compound, space group, case, functional, result
4H-SiC, P63mc, "vacancy of C, 4H polytype, charge -1, spin 1/2, on the quasi-cubic site of C, about Cs symmetry, nucleus: C with 4 Si at 1.88 to 1.89 Å, 4.79 Å from the atom with the most spin, mean of 2 alike", HSE06, carbon-13 contact hyperfine coupling 7.00 MHz; dipolar ¹³C hyperfine coupling constant T (A∥ = a_iso + 2T) 1.17 MHz; net spin within the atom's Voronoi cell 0.012 electrons; s-orbital spin population in the atom's PAW sphere 0.001 electrons; p-projected spin magnetization within the atom's PAW sphere 0.006 electrons
cubic diamond (C), -, "substitutional F dopant, charge -1, spin 1, about C3v symmetry, nucleus: C with 4 C at 1.54 to 1.56 Å, 2.56 Å from the atom with the most spin, mean of 6 alike", DD-PBE0 on HSE06 geometries, carbon-13 contact hyperfine coupling 4.24 MHz; dipolar ¹³C hyperfine coupling constant T (A∥ = a_iso + 2T) 0.64 MHz; net spin within the atom's Voronoi cell 0.006 electrons